Calculated properties

At the GGA-PBEsol level, potassium hexafluorohafnate [C2/c, no. 15] shows a mean distance from Hf to its 8 nearest neighbours of 2.111 Å.